Calculated properties

* orthorhombic Sr₂GaTeSe₅ (Cmc2₁): r2SCAN+rVV10 ⟨V_Bader⟩(Sr) 19.6 Å^3, ⟨V_Bader⟩(Ga) 14.9 Å^3, ⟨V_Bader⟩(Te) 25.5 Å^3, ⟨V_Bader⟩(Se) 33.1 Å^3
* BaAgGaSn2 (I-4m2): r2SCAN meta-GGA reflectivity for light of wavelength 450 nm 57 %, reflectivity for light of wavelength 550 nm 57 %, reflectivity for light of wavelength 633 nm 56 %, reflectivity for light of wavelength 650 nm 55 %